Simulation summary

compound & case & functional & remark & result \\
\hline
amorphous SiO$_2$ surface at a coverage of 4.1 Si-CH$_3$ groups per nm² & C atom (in a molecule with no bond to the surface; bonded to 2 H, N and C; one of 4 alike) of intact adsorbed Hf(NEtMe)4, adsorbate coverage of 0.69 per nm² & PBEsol ΔSCF on r²SCAN+rVV10 geometries & its lab check passed, but had no case like this; one small patch, and a learned potential made the glass & core-level C 1s binding energy (from the vacuum level of the adsorbate-free surface, calibrated to one measured line) 290.05 eV \\
adsorbate-free W(110) & C atom (in C6H5CoO; bonded to H, 2 C and Co; one of 5 alike) of reacted CoCp(CO)2 (split into C6H5CoO (on W) and CO (on W)), adsorbate coverage of 0.88 per nm² & PBEsol ΔSCF on r²SCAN+rVV10 geometries & its lab check passed, but had no case like this; other products may be lower & core-level C 1s binding energy (from the Fermi level, calibrated to one measured line) 284.62 eV \\
O-precovered Ru(0001) (0.25 ML, hcp sites, 2×2) & C atom (bonded to 2 H, C and Si) of intact adsorbed Si(nPr)Cl3, adsorbate coverage of 0.99 per nm² & PBEsol ΔSCF on r²SCAN+rVV10 geometries & its lab check passed, but had no case like this; at best metastable, as a reacted form is lower & core-level C 1s binding energy (from the Fermi level, calibrated to one measured line) 284.45 eV \\
adsorbate-free Cu(111) & C atom (bonded to O and 2 C; one of 2 alike) of intact adsorbed acetylacetone (enol), adsorbate coverage of 1.14 per nm² & PBEsol ΔSCF on r²SCAN+rVV10 geometries & its lab check passed, but had no case like this & core-level C 1s binding energy (from the Fermi level, calibrated to one measured line) 285.84 eV \\